Computed values

## interstitial O near the interface of amorphous Al2O3 on amorphous InGa3Zn2O8, 0.2 Å into the amorphous Al2O3 from interface 1, bonded to 1 Ga + 1 O at charge +1, bonded to 2 Ga + 1 Zn at charge -2
TASK results
remark: one site in one model; shallow levels aren't counted; its depth differs with its charge
most stable defect charge state with the Fermi energy at the amorphous InGa3Zn2O8 valence-band edge: 1 e
stable defect charge for the Fermi level at the bottom of the conduction band of amorphous InGa3Zn2O8: -2 e

## N replacing O, plus added H, near the interface of an amorphous HfO2 layer on amorphous InGa3Zn2O8, a-InGa3Zn2O8 side of interface 1, d = 0.6 Å
r²SCAN results
remark: one site in one model; shallow levels aren't counted; the passivant doesn't stay bonded at the defect; includes a wider rearrangement of the stack; a more oxidized form may be more stable
most stable defect charge state with the Fermi energy at the amorphous InGa3Zn2O8 valence-band edge: 6 e
stable defect charge for the Fermi level at the bottom of the conduction band of amorphous InGa3Zn2O8: 0.00 e